Computed values

MnRhGe [Ima2]; DFT (r2SCAN); transport spin polarization (negative if minority spins dominate) 26 %; smallest unscreened plasma frequency for any polarisation direction 2.09 eV; largest plasma energy ħω_p along any direction 3.22 eV; ρ × λ 26.8 10⁻¹⁶ Ω m²; (ρλ)_min (best transport axis) 16.6 10⁻¹⁶ Ω m²; ρλ figure of merit along the least favorable axis 46.7 10⁻¹⁶ Ω m²